formula  space group  theory  magnetic moment [μB/atom]
TaFeTe2  P3m1  r2SCAN+D3(BJ)  0.24